the aqueous cleavage of the Si-Ge bond of Si(OH)2-Ge on an edge of a ten-atom cage cut from silicon and capped with H, as on a (100) face, with Si elsewhere (a cluster model of SiGe) by water, 3 further explicit waters, in pure water, associative path | LC-ωPBE-D3(BJ)/SMD//B3LYP-D4 (remark: this method missed its lab check) | Gibbs free energy of the product complex relative to the separated reactants at 25 °C -44.9 kJ mol⁻¹
reaction 0.7234 W(s) + H2O2(g) → 0.04255 W17O47(s) + H2(g) | r2SCAN+rVV10//rev-vdW-DF2 (remark: not checked against measurements) | electronic energy of reaction -4.98 eV | free energy change of the reaction at 200 °C, 1 bar of each gas -4.88 eV | free energy change of the reaction at 300 °C, 1 bar of each gas -4.82 eV | free energy change of the reaction at 400 °C, 1 bar of each gas -4.76 eV
4-atom Ru cluster on hydroxylated monoclinic HfO2(-111), with 2.3 terminal OH and 2.3 bridging OH per nm², lowest-energy structure found, unreacted with the surface | GGA-PBEsol (remark: the same calculation in r2SCAN+rVV10 missed its lab check; rests on an intact structure that is metastable against reacting with the surface) | energy per atom above the bulk-metal reference 3.10 eV | Eb = (E_slab + n E_atom − E_cluster/slab)/n 4.67 eV | fragmentation energy into adsorbed clusters of 2 and 2 atoms 3.16 eV
diamond cubic Si [Fd-3m], interstitial Co, charge 0, spin 1/2, about D3d symmetry, nucleus: Si with 4 Si at 2.33 to 2.36 Å, 4.49 Å from the atom with the most spin, mean of 6 alike | HSE (remark: not HSE06's ground state; the isotropic part lacks core polarization) | ²⁹Si HFC Axx (principal value of smallest magnitude) -1.69 MHz | ²⁹Si A-tensor principal component of second-largest magnitude -1.87 MHz | ²⁹Si HF tensor principal value Aii (largest in magnitude) -3.11 MHz
α-phase Ga2O3 (space group R-3c) with 6.25% of the Ga atoms replaced by Si (2.6×10²¹ cm⁻³), neutral dopants arranged periodically, fixed undoped r2SCAN cell, without spin-orbit interaction | r²SCAN (remark: not checked against measurements) | number of delocalised electrons contributed per dopant 1
α-quartz GeO2 [P3121], N on O's site next to N on O's site, charge -1, spin 1/2, about C1 symmetry, nucleus: N with 2 Ge at 1.81 Å, part of the defect and with the most spin | r2SCAN on HSE06 geometries (remark: this charge is never the stable one; in a test radical the isotropic part was over 25% off the all-electron value) | ¹⁴N isotropic hyperfine coupling constant 52.1 MHz | ¹⁴N anisotropic hyperfine constant b (A∥ = a + 2b) 39.0 MHz
reaction Si2H6(a) + Cl(a) → SiH3SiH2(a) + HCl(a) on Si-terminated (112) tetragonal MoSi2 precovered to 4.8 Cl per nm², supercell area of 1.24 nm² | rev-vdW-DF2 (remark: this method missed its lab check on clean surfaces' barriers; the surface itself rearranges; the layer rearranges into a higher form than its reference, and a lower one may exist) | reaction barrier referenced to the separately adsorbed reactants 1.24 eV | activation barrier for the back reaction starting from separately adsorbed products 0.72 eV | transition-state energy relative to that on the clean surface, both referenced to the gas phase 0.51 eV
initially bare Mo(211), after adsorbing 6.2 N per nm², reaction NH3(g) → N(surface) + 3/2 H2(g), 0.97 nm² cell | r2SCAN+rVV10 (remark: this method missed its lab check; r2SCAN+rVV10's magnetism here may be an artefact) | mean energy change of the reaction on going from zero to this coverage -0.70 eV
4H-SiC [P63mc], B on C's site next to Mg on Si's site, in its lowest form at each charge | HSE (remark: its two charges lie on unlike sites or axes; not checked against measurements) | defect level E(-1/-2) − Ev, hydrostatic strain with ΔV/V₀ = -1.5% 1.981 eV | defect level E(-1/-2) − Ev, hydrostatic strain with ΔV/V₀ = +1.5% 1.937 eV | (-1/-2) charge transition level above the VBM at -2% biaxial strain in the (001) plane 2.269 eV | (-1/-2) charge transition level above the VBM at +2% biaxial strain in the (001) plane 1.559 eV | Fermi level above EV at which the stable charge state changes between -1 and -2, for the lowest-energy defect orientation at -1% strain under uniaxial stress along [100] 2.009 eV | Fermi level above EV at which the stable charge state changes between -1 and -2, for the lowest-energy defect orientation at +1% strain under uniaxial stress along [100] 1.927 eV
hafnium(IV) silicate [I41/amd], Ni atom occupying a Hf lattice site (Ni_{Hf}), charge -2, spin 1, about C2v symmetry, nucleus: Si with 4 O at 1.61 to 1.64 Å, 3.71 Å from the atom with the most spin, mean of 2 alike | r2SCAN on HSE06 geometries (remark: the isotropic part lacks core polarization) | Si-29 contact hyperfine constant -1.78 MHz | anisotropic ²⁹Si hyperfine constant b (A∥ = a + 2b) -0.46 MHz
a-As2Se3, reaction As-Se + H2 → As-H + H-Se of one molecule with one As-Se bond, at one 2.46 Å bond picked as typical, with the attacked As bonded to 3 Se, and the leaving Se to 1 Se and 1 As at an angle of 108° to the bond | r2SCAN+rVV10 (remark: not checked against measurements; a learned potential made the glass) | initial-state energy (molecule next to the bond) referenced to the free gas and the bare glass 0.55 eV
bare Ru(0001) surface, band of the rock of CH3 bonded to C (mixed with the skeletal bend at CH bonded to two C and O; the 4th highest in wavenumber of 4 such; one mode per cell) at the reacting site after the step AlMe2(OiPr) → AlMe(OiPr)* + Me*, 1.0 nm² surface cell | rev-vdW-DF2 (remark: not checked against measurements; the product may have lower forms) | absolute IR intensity A per cell (E-field perpendicular to the surface) 0.2 km/mol
rearranged amorphous SiO2 with F, one impact of a neutral 5 eV O atom, polar angle 0°, aim 0.1 Å from highest Si, trajectory clearing F at 0.8 Å above the top by 0.89 Å and Si at 0.4 Å below the top by 0.10 Å, T_slab = 0 K, depth origin at the host's highest atom, positive downward | r2SCAN molecular dynamics (remark: one trajectory, not a mean; a learned potential made the glass) | distance from the projectile to the nearest atom at 1.2 fs 2.85 angstrom | distance from the projectile to the nearest atom at 9.3 fs 2.26 angstrom | distance from the projectile to the nearest atom at 17.7 fs 1.73 angstrom | distance from the projectile to the nearest atom at 21.9 fs 1.61 angstrom | distance from the projectile to the nearest atom at 30.7 fs 1.72 angstrom | distance from the projectile to the nearest atom at 45 fs 1.70 angstrom
the gas-phase dissociative electron attachment e⁻ + Mo(CO)5(thf) → Mo(CO)5⁻ + THF, thf: tetrahydrofuran | r2SCAN-D4//ωB97X-D3(BJ) (remark: not checked against measurements) | 0 K thermochemical threshold energy -1.01 eV
rhombohedral LaAlO3 [R-3c], Ca on La's site, net spin 1 μB at charge 0 and 0 μB at charge -1 | DD-r2SCAN | ΔQ (0/-1) 2.97 amu^½ Å | max. atomic displacement, 0/-1 0.21 angstrom
Cl_O defect in a-Ga-Zn-O (Ga/Zn = 2/1), EF at the CBM, chemical potentials referenced to ½Cl2 and ½O2 | r²SCAN (remark: a learned potential made the glass; not checked against measurements; some of its traps are shallow in r2SCAN, and may ionise in a larger cell) | std. dev. of formation energy over sites, q = -1 0.46 eV
cubic diindium trioxide, Os atom occupying an In lattice site (Os_{In}), charge +1, spin 1, on the In site with 6 O at a mean 2.18 Å, about Ci symmetry | r2SCAN on HSE06 geometries | combined contribution of all indium atoms to the net spin magnetisation 0.06 electrons | combined contribution of all oxygen atoms to the net spin magnetisation 0.45 electrons | combined contribution of all osmium atoms to the net spin magnetisation 1.49 electrons
a Si vacancy with added 3 H near the interface of pseudomorphic Si0.5Ge0.5 on Si(001), 3.4 Å into the Si from interface 1 | HSE (remark: one site in one model; this method missed its lab check) | (0/-1) charge transition level above the VBM of Si0.5Ge0.5 0.41 eV
polar orthorhombic (Pca21) Hf0.5Zr0.5O2 with Ba on 6.25% of the cation sites and Ta on 12.5% of the cation sites, unstressed, one Hf13Zr13Ta4Ba2O64 SQS, uniform polarization inversion, SA-type oxygen displacement across the cation planes, Pbcm structure on the path | r²SCAN (remark: the same calculation in r2SCAN+rVV10 missed its lab check; real films switch at far lower fields) | forward intrinsic coercive field (maximum-slope estimate from the switching path) 13.3 MV/cm | backward-switching intrinsic Ec, from the steepest gradient of the energy–polarization path 16.1 MV/cm
initially bare Ge(100), with buckled dimers (p(2×2)), then modified (added Br: 1.6 per nm²), recoil ejection of GeBr from the surface, kick along the outward normal to the group GeBr as a whole, which has 3 Ge-Ge bonds to the surface and whose Ge lies 2.18 Å below the highest atom, 1.28 nm² cell at 0 K | PBEsol on r2SCAN geometries (remark: the same calculation in r2SCAN missed its lab check on differences between elements' cohesive energies) | unrelaxed removal energy of neutral GeBr (all atoms fixed) 4.49 eV
CoCp2 adsorbed on bare AlN(10-10), adsorbed as the whole molecule, 1.08 per square nanometre | rev-vdW-DF2//r2SCAN+rVV10 (remark: not checked against measurements; partly dissociated, with a bond stretched by over 18%; at best metastable, as a reacted form is lower in r2SCAN+rVV10) | energy of adsorption, negative when adsorption is favorable -1.76 eV
aqueous oxidation of the Si-Si bond of SiF3-SiH2PH2 (a cluster model of phosphorus-doped silicon) by HO2⁻, 3 more waters included explicitly, 1 mol dm⁻³ etchant, oxidation proceeds stepwise | LC-ωPBE-D3(BJ)/SMD//B3LYP-D4 (remark: this method missed its lab check) | complexation free energy at 25 °C (reactant complex minus separated reactants) 18.3 kJ mol⁻¹ | free energy of the adduct intermediate relative to the isolated reactants at 25 °C -53.9 kJ mol⁻¹ | Gibbs energy of the second transition state relative to the separated reactants (2 Si-O bonds form, Si-Si breaks, O-O breaks and H transfer, 25 °C) -2.8 kJ/mol | Gibbs free energy of the product complex relative to the separated reactants at 25 °C -601.2 kJ mol⁻¹
β-Si3N4 (0001) facet functionalized with OH at 6.0/nm² and NH at 6.0/nm², N atom (in C12H33N4Zr; bonded to H, 2 C and Zr; donating an H bond to O) of reacted Zr(NEtMe)4 (turned into C12H33N4Zr (with H from the slab, on O)), adsorbate coverage of 0.67 per nm² | PBEsol ΔSCF on r2SCAN+rVV10 geometries (remark: its lab check passed, but had no case like this; the surface is metastable, as it has a lower form; other products may be lower) | N 1s core ionization energy (relative to the vacuum level of the surface with no adsorbate, calibrated using one experimental peak) 405.49 eV | XPS chemical shift of N 1s from the substrate component 2.58 eV
non-crystalline In–Ga–Zn oxide with [In]:[Ga]:[Zn] = 1:2:1, H atom (neighbours Ga at 1.58 Å (which has 3 O), Ga at 1.99 Å (3 O); nearest O at 2.66 and 2.67 Å) at an O vacancy holding one H (charge 0; as H on metal; the missing O was bonded to 2 Ga and 1 Zn; nearest metals Ga at 1.7 Å, Ga at 1.9 Å, Zn at 2.6 Å, Ga at 3.0 Å and Ga at 3.2 Å) | r²SCAN (remark: a learned potential made the glass; it may ionize in a larger cell; this form is never the stable one in HSE06) | integrated s spin density within the atom's PAW sphere 0.007 electrons